First-principles data

[r2SCAN+rVV10] clean InP(110), neutral C atom on P's site, 1.47 nm² cell: Bader partial charge on carbon in the outermost atomic layer = -1.13 e, q(C) from Bader partitioning, layer 2 = -1.35 e, Bader charge of C in the second subsurface layer = -1.36 e, Bader atomic charge of C in the fourth atomic layer from the surface = -1.36 e, Bader charge of the C atom in the sixth atomic layer = -1.36 e
[HSE06] carbon on the nitrogen site in an amorphous HfO2/amorphous SiO2 stack between TiN(001) electrodes with 1.7 excess oxygen atoms per nm², in the electrode's outer plane at interface 1 (with the amorphous HfO2), at a site bonded to 5 Ti, 8.6×10¹³ per cm² (remark: one site in one model): Bader charge of the C atom = -1.79 e
[r2SCAN+rVV10] GaAlSb2 (P-4m2), interstitial C, an ordered alloy: Bader charge on C for defect charge state q = +1 = -1.89 e, Bader charge on C for defect charge state q = 0 = -1.90 e, Bader charge on C for defect charge state q = -1 = -2.11 e, Bader charge on C for defect charge state q = -2 = -2.11 e
[r2SCAN+rVV10] Bi3SbTe6 (R-3m), point defect C(Te), at the 6c lattice site of an ordered alloy, surrounded by 3 bismuth atoms averaging 3.07 Å from the site (remark: this charge state isn't settled): Bader charge on C for defect charge state q = +2 = -1.14 e, Bader charge on C for defect charge state q = -1 = -1.02 e, Bader charge on C for defect charge state q = -2 = -1.21 e